With DFT (r2SCAN), we obtain for MgPd8 (100) (space group I4/mmm, #139) (4.1 Å slab) a density of states N(E) averaged over approximately EF ± 0.2 eV of 1.788 states/eV per atom.
Calculations on CaScSe2 (110) (space group P4/mmm, #123) (8.4 Å slab) with DFT (PBEsol) yield a density of states N(E) averaged over approximately EF ± 0.2 eV of 0.341 states/eV per atom.
With BEEF-vdW, we obtain for cobalt monogermanide (100) (space group Pnma, #62) (10.7 Å slab) a density of states N(E) averaged over approximately EF ± 0.2 eV of 0.833 states/eV per atom, a spin polarisation in the vicinity of the Fermi level of -25.96 % and a largest atomic spin magnetic moment of 1.246 μ_B.
With DFT (LDA), we obtain for Sc3Zn7Ga2 (100) (space group C2/m, #12) (12.7 Å slab) a density of states N(E) averaged over approximately EF ± 0.2 eV of 0.728 states/eV per atom.